Simulation summary

compound, case, functional, remark, "E_B(Zr 3d) − E_B(Zr 3d, perfect crystal) [eV]", initial-state Zr 3d binding-energy shift with respect to the pristine crystal [eV], core-hole screening component of the zirconium 3d XPS chemical shift vs. the defect-free crystal [eV]
baddeleyite (ZrO2), "complex of Sr substituting for Zr and interstitial H (Sr_{Zr}–H_{i}), charge -1, atom: Zr with 7 O at 2.13 to 2.19 Å and 1 H at 2.31 Å, 2.3 Å from the defect", r2SCAN ΔSCF, "such values missed their lab check, which had only other elements", 0.01, 0.01, 0.00